At the DFT (r2SCAN) level, a Zn atom (bonded to 4 O; 3.03 Å from the defect) at an O vacancy holding one H (charge -1; as H on metal; the missing O was bonded to 1 In and 3 Zn; nearest metals Zn at 1.9 Å, Zn at 2.1 Å, Zn at 2.1 Å, In at 2.2 Å and Zn at 3.1 Å) in amorphous indium-zinc oxide (1:3 In:Zn) (remark: such values missed their lab check; a learned potential made the glass; it may ionize in a larger cell; metals trap two of the electrons, and in HSE06 such forms are almost never as stable as charge +1) shows a quadrupole coupling C_Q of ⁶⁷Zn of 37.6 MHz and a field-gradient asymmetry η of 0.27.
According to DFT (r2SCAN), a Zn atom (bonded to 4 O at 1.93 to 2.16 Å) in amorphous indium gallium zinc oxide with an atomic ratio of In:Ga:Zn = 3:2:1 (melt-quench model no. 6, without defects) (remark: such values missed their lab check; a learned potential made the glass) has a quadrupole coupling C_Q of ⁶⁷Zn of 29.7 MHz and a field-gradient asymmetry η of 0.23.
According to HSE06 on r2SCAN geometries, a Zn atom (bonded to 4 O; 3.37 Å from the defect) at an O vacancy (charge 0; the missing O was bonded to 3 Zn; nearest metals Zn at 1.6 Å, Zn at 1.7 Å, Zn at 2.1 Å, Zn at 3.0 Å and Zn at 3.0 Å) in amorphous indium gallium zinc oxide with an atomic ratio of In:Ga:Zn = 1:1:4 (remark: such values missed their lab check; a learned potential made the glass) has a quadrupole coupling C_Q of ⁶⁷Zn of -16.7 MHz.
At the HSE06 on r2SCAN geometries level, a Zn atom (bonded to 5 O at 1.99 to 2.16 Å) in amorphous gallium-zinc oxide (1:1 Ga:Zn) (melt-quench model no. 7, without defects) (remark: such values missed their lab check; a learned potential made the glass) shows a quadrupole coupling C_Q of ⁶⁷Zn of -7.9 MHz.
At the LAK on r2SCAN geometries level, a Zn atom (bonded to 4 O; 2.53 Å from the defect) at interstitial H (charge -1; as a hydroxyl; nearest metals Zn at 2.3 Å, Zn at 2.5 Å, In at 2.8 Å, Zn at 3.3 Å and In at 3.3 Å) in amorphous indium-zinc oxide (1:1 In:Zn) (remark: such values missed their lab check; a learned potential made the glass; it may ionize in a larger cell; metals trap two of the electrons, and in HSE06 such forms are almost never as stable as charge +1) shows a quadrupole coupling C_Q of ⁶⁷Zn of 20.5 MHz.
According to HSE06 on r2SCAN geometries, a Zn atom (neighbours O at 2.00, 2.03, 2.10 and 2.13 Å; H at 1.91 Å; nearest metal In at 2.97 Å; 1.91 Å from the defect) at interstitial H (charge -1; as H on metal; nearest metals Zn at 1.9 Å, In at 2.0 Å, Zn at 2.1 Å, Zn at 2.8 Å and In at 3.3 Å) in amorphous indium-zinc oxide (2:1 In:Zn) (remark: such values missed their lab check; a learned potential made the glass; usually not the lowest form at this charge; the sign means little, as η is near 1) has a quadrupole coupling C_Q of ⁶⁷Zn of 19.2 MHz and a field-gradient asymmetry η of 0.97.
According to LAK on r2SCAN geometries, a Zn atom (bonded to 4 O; 3.88 Å from the defect) at an O vacancy (charge 0; the missing O was bonded to 1 Ga and 3 Zn; nearest metals Ga at 1.4 Å, Zn at 1.7 Å, Zn at 2.0 Å, Zn at 2.3 Å and Zn at 3.4 Å) in amorphous gallium-zinc oxide (1:5 Ga:Zn) (remark: such values missed their lab check; a learned potential made the glass) has a quadrupole coupling C_Q of ⁶⁷Zn of -18.6 MHz.
At the HSE06 on r2SCAN geometries level, a Zn atom (bonded to 4 O at 1.85 to 2.07 Å) in amorphous indium-zinc oxide (5:1 In:Zn) (melt-quench model no. 4, without defects) (remark: such values missed their lab check; a learned potential made the glass) shows a quadrupole coupling C_Q of ⁶⁷Zn of -26.9 MHz.
According to HSE06 on r2SCAN geometries, a Zn atom (bonded to 4 O; 2.87 Å from the defect) at interstitial H (charge +1; as a hydroxyl; nearest metals Zn at 2.4 Å, Zn at 2.4 Å, Zn at 2.4 Å, Ga at 2.6 Å and Zn at 2.8 Å) in amorphous gallium-zinc oxide (1:2 Ga:Zn) (remark: such values missed their lab check; a learned potential made the glass; includes a lasting rearrangement of the glass) has a quadrupole coupling C_Q of ⁶⁷Zn of 27.2 MHz.
According to LAK on r2SCAN geometries, a Zn atom (bonded to 4 O; 3.25 Å from the defect) at an O vacancy with one H 3.3 Å away (charge -1; as H on metal; the missing O was bonded to 2 Ga and 1 Zn; the metals nearest to the vacant site are Ga at 1.6 Å, In at 2.0 Å, Ga at 2.2 Å, Zn at 3.3 Å and In at 3.7 Å) in amorphous indium gallium zinc oxide with an atomic ratio of In:Ga:Zn = 10:1:1 (remark: such values missed their lab check; a learned potential made the glass; it may ionize in a larger cell; metals trap two of the electrons, and in HSE06 such forms are almost never as stable as charge +1; includes a lasting rearrangement of the glass) has a quadrupole coupling C_Q of ⁶⁷Zn of -15.8 MHz.
At the DFT (r2SCAN) level, a Zn atom (bonded to 4 O; 3.82 Å from the defect) at an O vacancy holding two H (charge 0; as two H on metals; the missing O was bonded to 3 Ga; nearest metals Ga at 1.9 Å, Ga at 2.1 Å, Ga at 2.6 Å, Ga at 3.0 Å and Ga at 3.4 Å) in amorphous gallium-zinc oxide (5:1 Ga:Zn) (remark: such values missed their lab check; a learned potential made the glass) shows a quadrupole coupling C_Q of ⁶⁷Zn of 38.9 MHz and a field-gradient asymmetry η of 0.80.
At the LAK on r2SCAN geometries level, a Zn atom (bonded to 4 O; 3.23 Å from the defect) at an O vacancy with one H 2.2 Å away (charge -1; as H on metal; the missing O was bonded to 1 Ga and 2 Zn; the metals nearest to the vacant site are Zn at 1.6 Å, Ga at 1.7 Å, Zn at 1.7 Å, Zn at 2.7 Å and Zn at 3.3 Å) in non-crystalline InGaZnO₄ (remark: such values missed their lab check; a learned potential made the glass; it may ionize in a larger cell; metals trap two of the electrons, and in HSE06 such forms are almost never as stable as charge +1; the sign means little, as η is near 1) shows a quadrupole coupling C_Q of ⁶⁷Zn of -29.9 MHz.